Compound	Symmetry	Case	Method	Remark	Result
hexagonal Ni<sub>3</sub>ScH	P6<sub>3</sub>/mmc, No. 194	-	r²SCAN	-	B<sub>0</sub> 167 GPa
monoclinic MoCuTlSe<sub>2</sub>S<sub>2</sub>	C2, No. 5	-	r²SCAN	-	volume 27.1 Å^3/atom
trigonal Mn<sub>7</sub>SrO<sub>8</sub>	P3m1, No. 156	-	r2SCAN+U	the magnetic order is undecided	maximum local moment m<sub>max</sub> 4.07 Bohr magnetons; μ<sub>0M</sub> 0.26 T; energy advantage of parallel spin alignment over the best alternative arrangement -109 meV per magnetic atom
ErNi4B	P6/mmm	(11-22) face, without spin polarization	r²SCAN	-	electron work function 4.13 eV
monoclinic IrNdPbLiO<sub>6</sub>	P2<sub>1</sub>, No. 4	-	r2SCANh	4f moments left out	maximum local moment m<sub>max</sub> 1.07 Bohr magnetons; μ<sub>0M</sub> 0.00 T; energy advantage of parallel spin alignment over the best alternative arrangement -79 meV per magnetic atom
spinel Al<sub>2</sub>ZnSe<sub>4</sub>	-	-	r²SCAN	-	rigidity modulus 39 GPa; tensile modulus 100 GPa
tetragonal In<sub>2</sub>FeCu<sub>3</sub>Te<sub>6</sub>	P-4m2, No. 115	-	r2SCAN+rVV10	-	formation energy per atom -0.23 eV atom⁻¹
orthorhombic Al<sub>2</sub>MnCaO<sub>6</sub>	P2<sub>1</sub>2<sub>1</sub>2<sub>1</sub>, No. 19	-	r2SCAN+U	the magnetic order is undecided	maximum local moment m<sub>max</sub> 2.63 Bohr magnetons; μ<sub>0M</sub> 0.00 T; energy advantage of parallel spin alignment over the best alternative arrangement 0.0 meV per magnetic atom